We ran DFT (PBEsol) on MgZnSn (P63mc) and found that its energy of formation is -0.10 eV/atom.

We ran DFT (r2SCAN) on BP (boron monophosphide) (#225) and found that its density of states within about 0.2 eV of the Fermi level is 0.352 states/eV per atom and its mean Fermi velocity is 11.72 10⁵ m/s.

We ran r2SCAN+D3(BJ) on NbReS3Se (#156) and found that its density of states within about 0.2 eV of the Fermi level is 0.687 states/eV per atom.

When Sn3S4Se2 (C2/m) (-4.5% uniaxial strain along [010]) is calculated with PET-MAD-S 1.6+D3(BJ) (machine-learned potential) (remark: without LO-TO splitting), the top optical phonon is 345 cm-1.

We ran MACE-MPA-0 (machine-learned potential) on Ti2N (dititanium nitride) (#164) (+1.2% shear strain between [11-20] and [1-100]) and found that its lowest optical phonon at the zone centre (negative if imaginary) is 186.1 cm⁻¹.

When HfZrMoNi (#99) is calculated with PBEsol+DMFT, the largest lasting moment of a d shell in the paramagnet is 0.115 μB, the largest instantaneous moment of a d shell is 1.725 μB and the mass enhancement of the quasiparticles is 1.120.

Experimentally, LaLuO3 (Pnma) has a static permittivity of 22 (perovskite, single crystal). We ran DFT (r2SCAN) on LaLuO3 (lanthanum lutetium oxide) (#62) and found that its static permittivity is 32.3.

When InAlP2 (#160) (+2% biaxial strain in the (11-20) plane) is calculated with DFT (r2SCAN), the lattice constant a is 4.070 Å, the lattice constant c is 40.31 Å, the density is 3.568 g/cm³, the mean distance to the nearest neighbour is 2.450 Å, the shortest distance from Al to its first shell of neighbours is 2.387 Å and the longest distance from Al to its first shell of neighbours is 2.474 Å.

We ran hybrid DFT (HSE06) on Al2CO (P-4m2) (-2% biaxial strain in the (001) plane) and found that its calculated band gap is 1.62 eV.

When Ag2TeCl6 (#148) is calculated with DFT-LDA, the volume is 23.2 Å³/atom.

We ran Stillinger-Weber (force field) on Cd3Zn3S2Te4 (#156) (+3.38% shear strain between [1-100] and [0001]) and found that its energy relative to the unstrained cell is 2.334 meV/atom and its shear stress is 0.798 GPa.

When Nb5Mo (#123) is calculated with DFT (PBEsol), the bulk modulus is 196 GPa.

When CdYAuGa (#216) is calculated with DFT (r2SCAN) (remark: without LO-TO splitting), the top optical phonon is 166 cm-1.

We ran MACE-MPA-0 (machine-learned potential) on MgHfSiO5 (Cc) and found that its energy of formation is -3.20 eV/atom.

We ran EAM (force field) on L10 AuCu (#123) (+2% uniaxial strain along [110], other dimensions held) (remark: without LO-TO splitting) and found that its top optical phonon is 188 cm-1.

When Ba3CuAg2O6 (#12) is calculated with DFT (r2SCAN), the volume is 16.2 Å³/atom.